With transition-state theory on rev-vdW-DF2//r2SCAN+rVV10, we obtain for the etch step (*N)Si(OH)3 + H2O(g) + H2O(g) → *NH + H2O(g) + Si(OH)4(g) (H2O breaking the last Si-N back bond, with a second H2O as the proton's relay; once the site has reacted with 2 H2O; the site also has a dative bond to *NH2) on (101̄0)-oriented β-Si₃N₄ covered by NH₂ and NH species at respective areal densities of 4.5 and 4.5 per nm² (periodic slab with a lateral area of 1.32 nm²) (remark: r2SCAN+rVV10 missed its lab check on barriers; a barrierless path may exist; a higher saddle may lie on the way; a lower path may exist) a log base 10 of the per-second reaction rate constant of the adsorbed species at 25 °C of -4.1, a log base 10 of the per-second reaction rate constant of the adsorbed species at 250 °C of 3.0 and a log base 10 of the per-second reaction rate constant of the adsorbed species at 600 °C of 6.7. With transition-state theory on HSE06-D3(BJ)//r2SCAN+rVV10, we obtain for the etch step (*O)3Si(OH) + HF(g) + HF(g) → (*O)3SiF + HF(g) + H2O(g) (HF replacing OH, with a second HF as the proton's relay) on amorphous SiO2 with 2.1 OSiMe3 and 2.1 OH per nm² (at the Si that starts bonded to O at 1.60, O at 1.61, O at 1.62 and O at 1.65 Å, whose 1.62 Å bond breaks, 1.45 nm² cell) (remark: r2SCAN+rVV10 missed its lab check on barriers; one patch of a glass that a learned potential made; one site of one small amorphous model) a log base 10 of the per-second reaction rate constant of the adsorbed species at 25 °C of -5.7, a log base 10 of the per-second reaction rate constant of the adsorbed species at 250 °C of 2.1 and a log base 10 of the per-second reaction rate constant of the adsorbed species at 600 °C of 6.3.